Calculated properties

Calculations on the (110) surface of Ba4PtAg2 (C2/m) (13.5 Å film) with HSE06 yield an electronic DOS in a window of about ±0.2 eV centered on the Fermi energy of 0.504 states/eV per atom.

Calculations on Ba₃Ga₂Ge₂ (#71) with r2SCAN yield an electronic DOS in a window of about ±0.4 eV centered on the Fermi energy of 0.370 states/eV per atom.

Calculations on Ni-site Ge in 2H-BaNiO₃ (#194) (substituted fraction x = 1/6) with HSE06 yield a calculated widest band gap in the vicinity of the Fermi level of 3.364 eV and a calculated gap between the highest occupied and lowest unoccupied levels of 3.364 eV.

Calculations on the CoNiInSb (1 0 0) surface (#4) (slab thickness = 19.4 Å) with WC (remark: doubtful: it includes the strain energy of another functional's geometry) yield an E_surf of 0.86 J/m2.

With HSE06, we obtain for the (11-20) surface of Mn4NiAuN2 (P-6m2) (5.6 Å film) a net magnetic moment μ of 1.95 μ_B/atom.

With AM05, we obtain for the (100) surface of CaMg5Ag2 (Immm) (9.0 Å film) an electronic DOS in a window of about ±0.2 eV centered on the Fermi energy of 0.589 states/eV per atom.

Calculations on the Pd₃Zn₂Al₂ (10-11) surface (#166) (slab thickness = 10.8 Å) with PBEsol yield an E_surf of 1.66 J/m2.

Calculations on CdIn₇P₄As₃Sb (#1) (long dopant–dopant distance) with r2SCAN (remark: doubtful: the cells may differ in a second way, such as a distortion that only some of them made, so their differences needn't come from the stated change) yield a pair binding energy (negative = bound) of 0.349 eV.

With sX-LDA, we obtain for Ca2Nb2O7 (C2/m) a calculated minimum vertical band gap of 5.714 eV.

Calculations on Al substituting for W in WP2 (Cmc21) (25% Al) with LDA yield an electronic DOS in a window of about ±0.4 eV centered on the Fermi energy of 0.305 states/eV per atom.

Calculations on the In₄N₃As (11-20) surface (#156) (slab thickness = 7.3 Å) with PBEsol yield an E_vac − E_CBM of 4.66 eV.

Calculations on a neutral In vacancy (next to 4 As) in In4NAs3 (P-4m2) (32-atom cell) with r2SCAN yield a calculated gap between the highest occupied and lowest unoccupied levels of 0.000 eV.

Calculations on Ru₄Ir₄Co (#139) with PET-OMat-S (machine-learned potential) yield a K0 of 297 GPa.

Calculations on Co₄B₃ (#15) with PBEsol yield an electronic DOS in a window of about ±0.4 eV centered on the Fermi energy of 0.993 states/eV per atom, an electron spin polarization in an energy window around EF of -18.68 % and a largest local spin magnetic moment μ_spin of 0.259 μB.

Calculations on the (110) surface of TiAgAl2 (P4mm) (4.2 Å film) with PBEsol yield an electronic DOS in a window of about ±0.2 eV centered on the Fermi energy of 1.098 states/eV per atom.

Calculations on the (11-20) surface of PdTe (R3m) (16.6 Å film) with HSE06 (remark: doubtful: it includes the strain energy of another functional's geometry) yield an E_surf of 0.34 J/m2.

Calculations on YSc₂Ag₃S₆ (#157) with HSE06 yield a ΘD (elastic) of 272.1 K.

With r2SCAN, we obtain for Bi substituting for Te (next to 1 Cd and 3 Zn) in CdZn7S6Te2 (Cm) (1 in 4) a lattice parameter a of 13.81 Å, a lattice parameter b of 7.880 Å, a unit cell dimension c of 6.592 Å, an average distance from the impurity site to the 4 nearest atoms of 2.651 Å and a volumetric strain based on volume per atom of 0.256 %.

Calculations on neutral interstitial H in Au₄Al₃ (#139) (simulation box of 35 atoms) with GAM yield an electronic DOS in a window of about ±0.4 eV centered on the Fermi energy of 0.217 states/eV per atom.

Calculations on a slab model of the (10-10) surface of CoPt₂O₆ (slab thickness of about 13 Å, indexed in the ordered cell, O atoms nearest the surface replaced with S) with HSE03 yield a net magnetic moment μ of 0.41 μ_B/atom.

Calculations on Sr2SiO4 (Fddd) with r2SCAN yield a lattice parameter a of 6.413 Å, a lattice parameter b of 10.21 Å, a unit cell dimension c of 12.98 Å, a D_calc of 4.181 g/cm³, an average nearest-neighbour interatomic distance of 1.885 Å and an average distance between Si and its 4 nearest neighbours of 1.646 Å. Experimentally, Sr2SiO4 (phase not stated) has a density of 4.506 g/cm³.

With r²SCAN+SOC, we obtain for Te-site Br in Cu₂CdSiS₂Te₂ (#5) (substituted fraction x = 1/8) (remark: doubtful: it includes the strain energy of another functional's geometry) a substitutional energy of 0.65 eV.

With HISS, we obtain for CaPt₂Zn (#12) an electronic DOS in a window of about ±0.4 eV centered on the Fermi energy of 0.265 states/eV per atom.

With HSE12s, we obtain for the Ca₅Mg₄Y (1 0 1) surface (#123) (slab thickness = 11.4 Å) a calculated Eg of 0.00 eV.

Calculations on a neutral vacancy on the Pb sublattice (site 1 of 2) in Pb₂TiSnO₆ (#146) (simulation box of 30 atoms) with optB88-vdW yield a calculated widest band gap in the vicinity of the Fermi level of 1.836 eV and a calculated gap between the highest occupied and lowest unoccupied levels of 1.836 eV.

With r2SCAN, we obtain for a neutral vacancy on the As sublattice (site 1 of 2) in B₄PAs₂Sb (#25) (32-atom host supercell, chemical potentials taken from the elemental phases) a formation energy E_f of 5.80 eV.

Calculations on the B₂NP (1 1 0) surface (#26) (slab thickness = 5.0 Å) with SCAN yield an E_vac − E_CBM of 3.02 eV.

With r2SCAN, we obtain for the Pd₅Sn (10-10) surface (#155) (slab thickness = 8.3 Å) a work function of 4.72 eV.

Calculations on the (100) surface of V5Ir (Cmmm) (8.5 Å film) with PBEsol yield an E_surf of 2.99 J/m2.

Calculations on the Rb₄Hg₂O (0 1 0) surface (#12) (slab thickness = 10.7 Å) with HSE06 yield a calculated Eg of 0.00 eV.

Calculations on Nb4Te7S (P3m1) with vdW-DF3-opt2 (remark: doubtful: the cells may differ in a second way, such as a distortion that only some of them made, so their differences needn't come from the stated change) yield an electronic DOS in a window of about ±0.4 eV centered on the Fermi energy of 0.739 states/eV per atom.

With r²SCAN+SOC, we obtain for the Hf₂Pd₃Ag (1 1 0) surface (#99) (slab thickness = 9.7 Å) a work function of 4.31 eV.